When grain-boundary Mo in fcc Rh, S11 (113)[1-10] symmetric tilt boundary (Rh-site substitution, d = 2.3 Å from the GB plane, GB area per solute 0.84 nm²) is calculated with DFT (r2SCAN) (remark: this method missed its lab check), the energy of the segregated solute minus that of the solute on a substitutional site in bulk Rh is -0.01 eV.